Calculated properties

## Cr-Ir compound CrIr3 [Pmmn], (100) facet, 8.5 Å slab
PBEsol results
E_vac − EF: 5.5 eV

## calcium metagermanate (CaGeO3) [C2/c], (001) facet, 10.7 Å slab
r2SCAN results
calculated minimum direct energy gap: 3.503 eV

## Mg-Ga compound MgGa2 [P6_3/mmc], (0001) facet, 6.8 Å slab
r2SCAN results
remark: doubtful: the cells may differ in a second way, such as a distortion that only some of them made, so their differences needn't come from the stated change
mean nearest-neighbor separation: 2.671 Å
extent of the slab's atomic coordinates along the surface normal: 5.688 Å
minimum interatomic distance: 2.576 Å

## Pb2CdSeTe2 [P3m1], (11-20) facet, 4.4 Å slab
HSE06 results
calculated minimum direct energy gap: 2.041 eV

## BeCd3S2Te2 [R3m]
HSE06 results
lattice parameter a: 4.228 Å
c-axis lattice parameter: 41.78 Å
crystal density: 5.126 g/cm^3
mean nearest-neighbor separation: 2.454 Å
minimum interatomic distance: 2.065 Å

## Ag-In-Sn compound AgInSn [F-43m]
WC results
lowest zone-center optical phonon frequency (negative if imaginary): 102.1 cm^-1

## YBiO3 (yttrium bismuth oxide) [C2/c], Pb_Bi, 1/8 substitution
optPBE-vdW results
total spin moment per cell: 1 Bohr magnetons
largest atomic spin magnetic moment: 0.197 Bohr magnetons

## Cu-Zn compound Cu6Zn [R-3]
WC results
near-Fermi-level density of states (DOS, window half-width ≈ 0.2 eV): 0.278 states/eV per atom